Computed values

Crystal  Space group  Method  Result
Tl₂Cd(CO₃)₂  R3̄m  r2SCAN+rVV10  nearest neighbours (C–O) 1.29 Å; nearest neighbours (Cd–O) 2.27 Å; nearest neighbours (Tl–O) 2.86 Å
HgSnSe  R3m  r2SCAN+rVV10  volume 35.2 Å³/atom
Y₃Mg₃CuAuZn  P6̄  r2SCAN meta-GGA  mean Bader charge (Y) 1.56 e; mean Bader charge (Mg) 1.26 e; mean Bader charge (Cu) -3.13 e; mean Bader charge (Au) -2.89 e; mean Bader charge (Zn) -2.44 e
angelellite (Fe₄O₃(AsO₄)₂)  -  r2SCAN+U  hole mass (at 13° from b) 3.6 m_e; hole mass (at 21° from the normal to the bc plane) 6.8 m_e; hole mass (at 25° from c) 8.9 m_e